1. orthorhombic Ti₃Mo (Imma, #74): EAM (force field) (remark: doubtful: it relaxed to a cell whose proportions differ from the given one's by over 8%) volume 17 Å³/atom
2. trigonal Na₃In₃SeS₅ (P31m, #157), at 1.5 GPa: PET-OMAD-S (machine-learned potential) volume 21 Å³/atom